According to DFT-HSE06, B on Si's site next to Ga on Si's site in alpha-quartz SiO2 [P3221] (charge -1, spin 1/2, about C1 symmetry, nucleus: Si with 4 O at 1.60 to 1.63 Å, 3.17 Å from the atom with the most spin) has a net spin on the atom (in its Voronoi cell) of -0.001 electrons and a net p spin on the atom (in its PAW sphere) of -0.001 electrons.
According to collision theory for hard spheres 5 Å across, vapor-phase SiH2 insertion into a bond of CuI producing Cu(SiH2I) (remark: not checked against measurements; no saddle was found, and the real rate may be far lower; may be far slower at low pressure) has a log10 of an upper bound on the rate constant in cm³ molecule⁻¹ s⁻¹ (100 °C, high-pressure limit) of -9.4, a log10 of an upper bound on the rate constant in cm³ molecule⁻¹ s⁻¹ (200 °C, high-pressure limit) of -9.3, a log10 of an upper bound on the rate constant in cm³ molecule⁻¹ s⁻¹ (300 °C, high-pressure limit) of -9.3 and a log10 of an upper bound on the rate constant in cm³ molecule⁻¹ s⁻¹ (400 °C, high-pressure limit) of -9.2.
At the transition-state theory on ωB97M(2)//PBE0-D3(BJ) level, the gas-phase reaction P(NEtMe)3 + H2O → P(NEtMe)2(OH) + HNEtMe (remark: not checked against measurements; the barrier from the reactants' complex may be much higher) shows a log10 of the rate per molecule in s⁻¹ under 100 Pa of the co-reactant (200 °C) of -13.1, a log10 of the rate per molecule in s⁻¹ under 100 Pa of the co-reactant (300 °C) of -10.5 and a log10 of the rate per molecule in s⁻¹ under 100 Pa of the co-reactant (400 °C) of -8.7.
At the DD-PBE0 on HSE06 geometries level, a vacancy of Ga in InGaZnO4 [P2/m] (Ga and Zn ordered in rows, charge 0, spin 1/2, about C1 symmetry, nucleus: Zn with 5 O at 1.95 to 2.24 Å, 2.94 Å from the atom with the most spin) (remark: the state is in doubt) shows a quadrupole coupling eQVzz/h of ⁶⁷Zn of 19.3 MHz and a net spin on the atom (in its Voronoi cell) of 0.001 electrons.
At the HSE06+D3(BJ)//r2SCAN+rVV10 level, Ta_2 on clean α-Al2O3(0001) (unreacted on the surface) (remark: the same calculation in r2SCAN+rVV10 missed its lab check) shows an energy of the heaped or upright form less the flat-lying form of 0.61 eV.
At the ωB97M-V/SMD//B3LYP-D4 level, the aqueous oxidation of the Si-H bond of Si(SiH3)3-H (a cluster model of silicon) by peracetic acid with HF (3 more explicit waters, c(etchant) = 1 mol/L, etchant preassembled, oxidation in one step) (remark: this method missed its lab check) shows an electronic energy of the reactant complex relative to the separated reactants of -28.8 kJ/mol and an electronic energy of the product complex relative to the separated reactants of -443.1 kJ/mol.
According to harmonic transition-state theory on rev-vdW-DF2, CH3OH* dissociation to CH3O* + H* at the (10-11) surface of ruthenium (remark: this method missed its lab check on barriers) has a log10 of the forward rate constant in s⁻¹ (200 °C) of 9.3, a log10 of the forward rate constant in s⁻¹ (300 °C) of 9.8, a log10 of the forward rate constant in s⁻¹ (400 °C) of 10.3, a log10 of the backward rate constant in s⁻¹ (300 °C, per site at unit coverages) of 1.3 and a log10 of the reaction probability per collision from the gas (300 °C) of -0.1.
At the HISS level, the point defect P_O in rocksalt MgO (μ_tot(q = +5) = 0 μB, μ_tot(q = +4) = 1 μB) (remark: it has rearranged away from the named sites; one charge is never the lowest (negative U); an unsure charge correction; one vibration describes it poorly; such values missed their lab check) shows a Huang Rhys factor (charge +5, from the geometry of charge +4) of 53, an effective phonon energy (charge +5, along the +5/+4 configuration coordinate) of 65 meV, a Huang Rhys factor (charge +4, from the geometry of charge +5) of 66 and an effective phonon energy (charge +4, along the +5/+4 configuration coordinate) of 30 meV.
According to r2SCAN+rVV10, the reaction Si3H8(g) + H* → SiH3* + Si2H6(g) (exchange with a surface group; the molecule's Si atom gives one of its own H atoms to the leaving group, and takes the surface's) at a surface Si atom at a step's edge on H/Si(001)-(2×1) with unrebonded SB-type steps (4.73 nm² supercell) (remark: not checked against measurements) has an adsorption energy before reaction (negative if bound) of -0.35 eV, a reaction energy (from the separated reactants to the separated products) of -0.08 eV, a reaction energy (from the separated reactants to the adsorbed products, before desorption) of -0.34 eV and a desorption energy of the gaseous product of 0.26 eV.
At the harmonic transition-state theory on optB88-vdW//rev-vdW-DF2 level, the conversion of adsorbed Al(CH3)2Cl and adsorbed IrF6 into adsorbed Al(CH3)2ClF and adsorbed IrF5 on Al/Ir-terminated IrAl(110) (remark: the same calculation in rev-vdW-DF2 missed its lab check on barriers; the surface itself rearranges; further bonds break past the saddle) shows a log10 of the forward rate constant in s⁻¹ (200 °C, per site at unit coverages) of 8.1, a log10 of the forward rate constant in s⁻¹ (300 °C, per site at unit coverages) of 8.9 and a log10 of the forward rate constant in s⁻¹ (400 °C, per site at unit coverages) of 9.5.
At the DD-RSH-CAM level, interstitial As in HfZrO4 [P21] (an ordered alloy) (remark: a lower state may be missing; the guest may have taken a host atom's site; this method missed its lab check) shows a transition level above valence band (-1/-3) of 4.51 eV and a transition level below conduction band (-1/-3) of 2.23 eV.
According to r2SCAN on r2SCAN+rVV10 geometries, an O atom (in ClMoO2; bonded to Mo) of the adsorbed product of the step MoO2Cl2 → MoO2Cl* + Cl* on clean AlN(10-10) slab (at a coverage of 1.08/nm²) (remark: the product may have lower forms) has a Bader charge of O (ground state) of -0.76 e, a Bader charge of O (with the core hole, counting its charge) of -0.51 e and an adsorbate's gain of Bader electrons with the core hole (which overstates the charge transfer) of 0.37.